Calculations on an unsupported ultrathin film of alpha-phase Al2O3 (corundum, R-3c) consisting of 7 cation layers parallel to (0001) (1 scandium in place of aluminum per 78 Å² cell, outermost cation layer, clean surfaces, 2×2, Miller indices from a 4.8×4.8×13.0 Å cell) with one-shot HSE06 on r2SCAN+rVV10 orbitals and geometries (remark: the same calculation in r2SCAN+rVV10 missed its lab check) yield a Sc segregation energy relative to the central layer of the film, negative for favorable segregation of -0.493 eV per Sc.

With r2SCAN+rVV10, we obtain for the reaction O-H* + Ti(NMe2)4 → O-Ti(NMe2)3* + HNMe2 (first ligand exchange) on hydroxylated cubic bixbyite In2O3(111) with 3.4 bridging OH groups per nm² (surface supercell of 1.78 nm²) (remark: other bonds change too) a transition-state interatomic distance of the H–N bond made in the reaction of 1.52 Å, a transition-state interatomic distance of the Ti–O bond made in the reaction of 2.00 Å, a TS bond length of the O–H bond that is cleaved of 1.08 Å, a TS bond length of the Ti–N bond that is cleaved of 2.13 Å and a lower bound on the TS imaginary frequency of 363 cm^-1.

Calculations on Al on Ga's site next to Mg on Ga's site in beta-Ga2O3 [C2/m] (charge +1, spin 1, on the Ga site with 6 O at a mean 2.00 Å and the Ga site with 6 O at a mean 2.00 Å, about C1 symmetry, nucleus: O with 1 Ga at 1.93 Å, 1 Al at 2.00 Å and 1 Mg at 2.16 Å, 3.23 Å from the atom with the most spin) with HSE yield a smallest-magnitude principal value of the ¹⁷O hyperfine tensor of 37.0 MHz, a ¹⁷O principal hyperfine coupling constant (middle by magnitude) of 37.8 MHz, a ¹⁷O principal hyperfine coupling constant (largest in magnitude) of -154 MHz and a core contribution to the ¹⁷O Fermi contact term of 54.1 MHz.

With r²SCAN, we obtain for HfO2 (hafnium(IV) oxide) [#29] (polar o-phase (b < c < a setting), (110)[001] shear, remaining stresses relaxed) a true shear stress at a shear strain of 9.2% of 7.06 GPa.

With ωB97M-V//ωB97X-D3(BJ), we obtain for gaseous SbCl3(thf) (name: trichloro(tetrahydrofuran)antimony) a Sb 5p contribution to the orbital occupied by the extra electron in the fragmented anion of 75 %, a Cl 3p contribution to the orbital occupied by the extra electron in the fragmented anion of 21 % and a √⟨r²⟩ for the orbital holding the added electron in the fragmented anion of 2.0 Å.

With r2SCAN+rVV10 with HSE06 band edges, we obtain for Y on Bi's site in rhombohedral Bi2Se3 [R-3m] (remark: this method missed its lab check) an only stable charge state of 0.00 e.

With HSE, we obtain for N on S's site in zinc-blende ZnS [F-43m] (net spin 0 μB at charge +1 and 1 μB at charge 0) (remark: it has rearranged away from the named sites; the carrier changes its orbital on the way; one vibration describes it poorly; such barriers missed their lab check, and real ones can be far lower) a classical barrier to hole trapping by the defect in charge state 0, from configuration-coordinate curves of 1.04 eV.

With BEEF-vdW on rev-vdW-DF2 geometries, we obtain for an ordered monolayer of the phosphonic acid C11H25O4P (R-PO(OH)2 → RPO3H* + H*, R = 11-hydroxyundecyl, H* on a surface anion) on adsorbate-free wurtzite-structure ZnO(10-10) (coverage 3.98 molecules nm⁻², 2 per surface cell) (remark: this kind of calculation missed its lab check; such changes were mostly too negative; a proton has passed between the heads, so the equation gives their average form) a Φ_coated − Φ_uncoated (step in E_vac at zero band bending) of 0.91 eV.

Calculations on Hf on Al's site next to Ti on Al's site in wurtzite AlN [P63mc] (charge -1, spin 3/2, about C1 symmetry, nucleus: N with 2 Al at 1.80 to 1.82 Å, 1 Hf at 2.02 Å and 1 Ti at 2.07 Å, 2.07 Å from the atom with the most spin) with PBEsol on HSE06 geometries (remark: the ground state is unsure) yield an isotropic ¹⁴N hfcc of -1.35 MHz, a ¹⁴N dipolar HFCC A_dip (A∥ = A_iso + 2A_dip) of -0.72 MHz, a ¹⁴N nuclear quadrupole coupling constant of -0.72 MHz and a net unpaired spin inside the atomic Voronoi polyhedron of 0.109 electrons.

With r2SCAN with half a core hole, we obtain for the mean spectrum of 8 random O atoms in amorphous indium-gallium oxide (3:1 In:Ga) (non-defective cell, melt-quench realization 6, spectrum broadened by 1 eV, photon energies calibrated using the experimental ZnO peak) (remark: not checked against measurements; a learned potential made the glass) an O K-edge XAS peak cross-section (1st of 2 peaks) of 0.96 Mb and an O K-edge XANES peak height (absolute cross section, 2nd of 2 peaks) of 0.86 Mb.

Calculations on an O atom (bonded to 1 In and 2 Ga; 2.91 Å from the defect) at an O vacancy (charge +2; the missing O was bonded to 1 Ga and 2 Zn; nearest metals Ga at 2.2 Å, Zn at 2.4 Å, Zn at 2.6 Å, Ga at 3.2 Å and Ga at 3.5 Å) in amorphous In-Ga-Zn oxide (In:Ga:Zn = 1:4:1) with HSE06 on r2SCAN geometries (remark: such values missed their lab check; a learned potential made the glass; includes a lasting rearrangement of the glass) yield a ¹⁷O quadrupolar coupling constant C_Q of 5.27 MHz.

Calculations on CH3CH2OH* dissociation to CH3CHOH* and H* on Rh(111) with 1.9 preadsorbed methylcyclopentadienyl groups per nm² (A = 1.57 nm²) with RPBE//rev-vdW-DF2 yield a reverse barrier referenced to the products adsorbed separately of 0.52 eV.

With rev-vdW-DF2, we obtain for the band of the bend of CH bonded to two C and Mg (the 3rd highest in wavenumber of 4 such; 2 modes per cell) at the reacting site after the step O-SiMe3* + MgCp2 → O-Mg(C5H5)* + Si(C5H5)Me3 (earlier: SiMe3(NMe2) binds at O-H and loses NMe2 as HNMe2) on (101) surface of α-cristobalite SiO2 with 4.9 Q³ silanols/nm² (simulation cell of 1.6 nm²) (remark: not checked against measurements; the product may have lower forms) an integrated IR absorption intensity per cell, polarised along the surface normal of 3.3 km/mol.

Calculations on O_i point defect near the interface of a-HfO2 on a-InGaZnO4 (3.2 Å into the amorphous HfO2 from interface 2, bonded to 1 Hf + 1 O at charge +2, bonded to 1 Ga + 2 In + 1 Zn at charge -2) with TASK (remark: one site in one model; one charge is only metastable; the glass itself may hold the carrier; not converged with the cell's size; its depth differs with its charge; the same calculation in HSE06 missed its lab check) yield a Fermi level above the amorphous InGaZnO4 VBM at which charge states +2 and +1 have equal formation energy of 0.22 eV.

With r²SCAN, we obtain for a vacancy–nitrogen defect pair (V_Sc–N_O) in cubic scandium sesquioxide (charge +1, C1 symmetry, local vibrational mode: the highest of 2) (remark: its lab check passed, but had no case like this) a harmonic frequency ω of 1057 cm^-1 and a harmonic LVM frequency (defect nitrogen as ¹⁵N instead of ¹⁴N) of 1037 cm^-1.

With rev-vdW-DF2, we obtain for the reaction Ru(cymene)(tmm)* → Ru(CH2C(CH)CH2)(cymene)* + H* on Ru(0001) precovered with 5.0 O per nm² (1.59 nm² cell, cymene: p-cymene, tmm: trimethylenemethane) (remark: the barrier may be too low, as DFT didn't follow the whole path) a C-H bond length in the transition state (breaking bond) of 1.59 Å, a magnitude of the TS imaginary frequency with the slab atoms held fixed of 594 cm^-1, a net Bader charge of the adsorbate at the transition state of 0.10 e and a ZPE correction to E_a,fwd of -0.20 eV.

With HISS + one-dimensional multiphonon theory with HSE06 coupling, we obtain for a scandium–arsenic defect pair (Sc_Si–As_Si) in 4H-carborundum (at the h site of Si and the k site of Si, spin moment 1 μB in charge state +1 and 0 μB in charge state 0) (remark: such values missed their lab check badly, and real capture can be far faster) a direct non-radiative multiphonon capture cross-section for holes at 300 K, defect initially in charge state 0 of 1.7e-14 cm².

With HSE06 on r2SCAN geometries, we obtain for SiC (polytype 4H, P63mc) with 7.6×10²⁰ cm⁻³ of Be impurities at 1.56% occupancy of the C sublattice (periodic neutral impurity centers of 3m symmetry, pseudo-cubic site with a first shell of 4 Si, pristine r2SCAN lattice vectors, non-SOC calculation) (remark: not checked against measurements; another form is close in energy, and other methods may prefer it; the valence band edge is ill-defined) a calculated mean energy of the second-lowest minority-spin Be p level in the gap (above the valence band edge) of 2.11 eV, a calculated bottom of the second-lowest minority-spin Be p level in the gap (above the valence band edge) of 2.07 eV, a calculated top of the second-lowest minority-spin Be p level in the gap (above the valence band edge) of 2.18 eV, a filling of the second-lowest minority-spin Be p level in the gap of 0.0 % and a share on Be of the second-lowest minority-spin Be p level in the gap of 25 %.

With HSE, we obtain for hydrogen substituting for oxygen in monoclinic zirconium(IV) oxide [#14] (Wyckoff 4e, neighbour shell 3 × Zr + 1 × O, d_avg = 2.21 Å) (remark: a charge may not be stable; the host's gap may be too narrow; this method missed its lab check) an E_CBM - E(0/-1) of 0.17 eV.

Calculations on a Ga atom (bonded to 4 O; 3.79 Å from the defect) at interstitial H (charge -1; as H on metal; nearest metals In at 1.8 Å, Ga at 2.3 Å, Ga at 2.5 Å, In at 3.0 Å and In at 3.1 Å) in amorphous indium-gallium oxide (1:2 In:Ga) with LAK on r2SCAN geometries (remark: such values missed their lab check; a learned potential made the glass; usually not the lowest form at this charge) yield a gallium-71 quadrupolar coupling C_Q of -16.0 MHz.

With harmonic transition-state theory on r2SCAN+rVV10//rev-vdW-DF2, we obtain for the reaction Ir(C2H4)2(acac)* → Ir(C2H4)2* + acac* on Ir(111) precovered with 7.4 Si per nm² (1.61 nm² cell, acac: acetylacetonate) (remark: the same calculation in rev-vdW-DF2 missed its lab check on clean surfaces' barriers; may be too fast, as any rise to the separated fragments isn't counted) a log10 k_fwd (s⁻¹) at 200 °C of 9.1, a log10 k_fwd (s⁻¹) at 300 °C of 9.7, a log10 k_fwd (s⁻¹) at 400 °C of 10.1 and a base-10 logarithm of the reactive sticking coefficient at 300 °C of 0.0.

With PBEsol ΔSCF on r2SCAN geometries, we obtain for a carbon–carbon defect pair (C_N–C_N) in zinc-blende boron nitride (charge 0, atom: N with 4 B at 1.57 to 1.60 Å, 2.6 Å from the defect) (remark: such values missed their lab check; less sure, as charge may have moved towards the hole) a change in nitrogen 1s binding energy from its perfect-crystal value of 0.03 eV.

Calculations on a TaC(110)/Pca2_1-Hf0.5Zr0.5O2(001)/TaC(110) heterostructure under short-circuit boundary conditions (film thickness 8 cation planes, ordered cation arrangement, misfit strain taken up by rock-salt TaC, sharp interfaces, no domain walls, P measured from cubic fluorite) with PBEsol with a finer k-mesh on r2SCAN+rVV10 geometries (remark: the same calculation in HSE06 missed its lab check) yield a Φ_n (P pointing away from the interface) of 1.90 eV, an electron barrier height for polarization directed toward the interface of 0.70 eV, a hole barrier height for polarization directed away from the interface of 2.11 eV and a hole barrier Φ_h at the interface with positive bound polarization charge of 3.30 eV.

Calculations on one N2 molecule in non-crystalline ZrSiO4 (at one cell's bottleneck, in a ring of 1 Zr, 6 Si and 7 O atoms, centred 1.69 Å from the nearest atom of the undisturbed glass, closest contact N to O 2.46 Å) with rev-vdW-DF2 on r2SCAN+rVV10 geometries (remark: not checked against measurements; a learned potential made the glass) yield a permeation energy barrier ΔE_perm (top of the easiest pathway through the glass, with the free gas as zero) of 2.00 eV and an activation energy for diffusion, from the most stable site to the top of the easiest path through the glass of 2.18 eV.

With r2SCAN+rVV10, we obtain for La on the Hf sublattice at the 180° domain boundary on (010) in polar orthorhombic HfO2 (Pca2_1, No. 29) (with the tetragonal pattern reversed and the polar layers in register, which is locally Pbca, at -2% biaxial strain across the polar axis, charge -1, defect at (0, 0, 0) of the non-polar parent's cell, one defect per 52 Å² of wall, wall moving with oxygen crossing the cation plane) (remark: not checked against measurements) a DW migration barrier, defect-free, same wall area of 0.739 eV.

With HSE06 on r2SCAN geometries, we obtain for a Zn atom (bonded to 3 O; to 4 O without the defect; 3.63 Å from the defect) at interstitial H (charge -1; as a hydroxyl; nearest metals Zn at 2.5 Å, Zn at 2.6 Å, Ga at 2.7 Å, Zn at 2.7 Å and Ga at 2.7 Å) in amorphous gallium-zinc oxide (1:2 Ga:Zn) (remark: such values missed their lab check; a learned potential made the glass; metals trap two of the electrons, and in HSE06 such forms are almost never as stable as charge +1; includes a lasting rearrangement of the glass; the sign means little, as η is near 1) a QCC C_Q for Zn-67 of 40.0 MHz.

With DD-RSH-CAM, we obtain for tungsten substituting for cadmium in zinc-blende cadmium(II) telluride [#216] (remark: spin-orbit coupling matters here, and is left out; less sure for a partly filled d or f shell) an E(+2/+1) - E_VBM of 0.80 eV and an E_CBM - E(+2/+1) of 1.17 eV.

With ωB97M-V/C-PCM//B3LYP-D4, we obtain for the aqueous cleavage of the Si-O bond of Si(OH)3-OGe(OH)3 (a cluster model of SiGe's oxide) by HF with H3PO4 (3 additional explicit water molecules, 1 M preassociated etchant, alternative associative pathway, not the lowest path found) (remark: this method missed its lab check) a free energy of activation ΔG_act (25 °C, max. rise from reactants or any prior minimum) of 82.4 kJ/mol.

With RPBE//rev-vdW-DF2, we obtain for the reaction CNH2* → NH2* + C* on Al/Cu-terminated η2-CuAl(001) (axes b < c < a) an intrinsic activation energy of the surface step, from the adsorbed reactant of 0.75 eV.

With HISS, we obtain for N_O + H near the interface of amorphous HfO2 on amorphous In2O3 (2.3 Å into the a-In2O3 from interface 1) (remark: one site in one model; includes a wider rearrangement of the stack; the passivant doesn't stay bonded at the defect; its depth differs with its charge; not checked against measurements) a reaction energy for defect passivation using H2 molecules as source or sink of atoms, Fermi level at the middle of the amorphous In2O3 band gap (exothermic negative) of -2.74 eV.

With binary-encounter-Bethe (BEB) theory on G0W0 levels//ωB97X-D3(BJ), we obtain for gaseous SiCl3(NMe2) (name: trichloro(dimethylamino)silane) (remark: not checked against measurements) an electron-impact ionization rate constant (Maxwellian EEDF, T_e = 2 eV) of 3.7e-16 m³/s, an electron-impact ionization rate constant (Maxwellian EEDF, T_e = 3 eV) of 3.5e-15 m³/s, an electron-impact ionization rate constant (Maxwellian EEDF, T_e = 5 eV) of 2.5e-14 m³/s and an electron-impact ionization rate constant (Maxwellian EEDF, T_e = 10 eV) of 1.4e-13 m³/s.

With optB86b-vdW on r2SCAN geometries, we obtain for vacancy-mediated yttrium diffusion in Ti2N (dititanium nitride) [#136] (at a Ti lattice site with a paired Ti vacancy, rich limits bounded by the pure elements or by spontaneously forming vacancies, no competing compounds included) (remark: the same calculation in r2SCAN missed its lab check; diffusion in real samples may be far faster) a Q with thermal equilibrium vacancies (Ti-rich limit) of 5.91 eV and a Q with thermal equilibrium vacancies (N-rich limit) of 3.74 eV.